Formula & Space group & Case & Method & Remark & Minimum Ca–O interatomic distance in charge state +4 [Å] & Magnitude of the Ca displacement from its lattice site for defect charge +4 [Å] & Minimum Ca–O interatomic distance in charge state +3 [Å] & Magnitude of the Ca displacement from its lattice site for defect charge +3 [Å] & Minimum Ca–O interatomic distance in charge state 0 [Å] & Magnitude of the Ca displacement from its lattice site for defect charge 0 [Å] \\
\hline
alpha-quartz GeO2 & P3121 & Ca on Ge's site & r2SCAN meta-GGA & this charge state isn't settled & 2.23 & 2.23 & 2.21 & 2.11 & 2.30 & 1.43 \\